DFT results

Formula	Space group	Case	experiment	Method	Remark	Result
HfRbCsCl₆	F4̄3m	-	-	WC	-	calculated smallest direct gap 4.219 eV
MoWSSe₃	P3m1	under biaxial strain of -1.5% in the (0001) plane	-	PET-OMat-S+D3(BJ) (machine-learned potential)	-	volume 18.9 Å³/atom
Al₄CuMgO₈	F4̄3m	-	-	MACE-MPA-0 (machine-learned potential)	without LO-TO splitting	highest zone-center phonon 725 cm-1
rock-salt barium sulfide	Fm3̄m	-	-	r2SCAN meta-GGA	-	shear modulus (Hill average) 25.92 GPa; Young's modulus (Hill average) 65.14 GPa; elastic constant C11 98.47 GPa; elastic constant C12 17.62 GPa; elastic constant C44 19.10 GPa
TaSc₃O₇	C222₁	under biaxial strain of +0.8% in the (010) plane	-	DFT (PBE)	doubtful	hole mass (harmonic mean over directions) 2.066 m_e
NiCo₂Fe	P4/mmm	-	-	DFT (PBEsol)	-	volume 10.6 Å³/atom
V₂SSe₂	P3̄m1	2 GPa	-	rSCAN	doubtful: the run may have ended in a false, metastable or unconverged electronic or spin state	magnetic moment 0.80 μB/atom
B2 nickel monoaluminide	Pm3̄m	under biaxial strain of -1.6% in the (111) plane	-	PET-OMat-S (machine-learned potential)	-	lowest optical phonon at the zone centre (negative if imaginary) 285.4 cm⁻¹
MoAs	I41md	on the lattice of TaAs	-	r2SCAN meta-GGA	without LO-TO splitting	highest zone-center phonon 251 cm-1
InBSb₂	P3m1	-	-	DFT (PBEsol)	without LO-TO splitting	highest zone-center phonon 512 cm-1
SnMnBa₂O₆	P3̄m1	uniaxial strain ∥ [0001]: +1%	-	MACE-MPA-0 (machine-learned potential)	-	volume 15.8 Å³/atom
In2SeS	-	sheet, +2% biaxial strain in its plane	-	DFT-LDA	without LO-TO splitting	highest zone-center phonon 268 cm-1
ZnCdO₂	P4/mmm	-	-	DFT (PBE)	-	density 7.260 g/cm³; mean distance to the nearest neighbour 2.285 Å; lattice constant a 3.240 Å; lattice constant c 4.570 Å; mean distance from the Zn site to its 6 nearest neighbours 2.289 Å
Zn₃MgO₄	P4̄m2	-	-	DFT (PBEsol)	-	lowest optical phonon at the zone centre (negative if imaginary) 101.1 cm⁻¹
FeNiB2	Pmn21	-	-	DFT (PBE)	-	longest distance from Ni to its first shell of neighbours 2.196 Å
Co₈NbTi₃	P4̄m2	-	-	PET-OMat-S (machine-learned potential)	-	shear modulus (Hill average) 99.28 GPa; Young's modulus (Hill average) 252.4 GPa; elastic constant C11 325.1 GPa; elastic constant C12 96.08 GPa; elastic constant C13 129.8 GPa; elastic constant C33 292.4 GPa
Hf₃SiO₄	Imm2	-	-	PET-OMat-S (machine-learned potential)	-	lowest optical phonon at the zone centre (negative if imaginary) -198.2 cm⁻¹
germanium ditelluride	P4₂/mnm	-	GeTe2 (phase not stated): optical gap 0.81 eV (film, annealed at 120 °C, partly crystallised, Tauc plot)	HSEsol	-	calculated band gap 0.00 eV
CoPS₄	-	atomically thin sheet	-	DFT (PBEsol)	-	ionization potential 5.70 eV
Mo₂Ti	Fmmm	+1.5% biaxial (010) strain at constant perpendicular cell length	-	DFT (PBEsol)	-	mean distance to the nearest neighbour 2.706 Å; shortest distance from Ti to its first shell of neighbours 2.745 Å; longest distance from Ti to its first shell of neighbours 2.757 Å
HfWO5	Pm	+2.4% shear strain between [010] and [001]	-	r2SCAN meta-GGA	-	calculated smallest direct gap 2.128 eV
NiCoTi₂Ge₂	Pmn2₁	under biaxial strain of -1.2% in the (001) plane	-	DFT (PBE)	-	longest distance from Co to its first shell of neighbours 2.407 Å; strain normal to the (001) plane 1.074 %
CuZnMg	Imma	uniaxial strain ∥ [100]: +3.6%	-	PBE+D3(BJ)	doubtful	energy relative to the unstrained cell 9.137 meV/atom
Ca2NF	P-3m1	-	-	r2SCAN meta-GGA	-	lattice constant a 3.451 Å; lattice constant c 6.084 Å; density 2.994 g/cm³; mean distance to the nearest neighbour 2.445 Å